Computed values

When the (10-1) surface of palladium vanadium oxide (PdV$_{2}$O$_{6}$) (P-1) is calculated with r²SCAN+U+rVV10, the surface formation energy is 0.9 J m-2.